{"compound": "La3As2S", "space_group": "Immm", "method": "SevenNet-0 (machine-learned potential)", "Hill shear modulus [GPa]": 27.32, "isotropic Young's modulus in the Voigt–Reuss–Hill (VRH) scheme [GPa]": 72.33, "Hill-averaged Poisson ratio": 0.324, "aggregate compressional wave velocity VP [km s⁻¹]": 4.218, "polycrystalline shear wave velocity [km s⁻¹]": 2.153, "Debye temperature ΘD from the average sound velocity [K]": 236.2}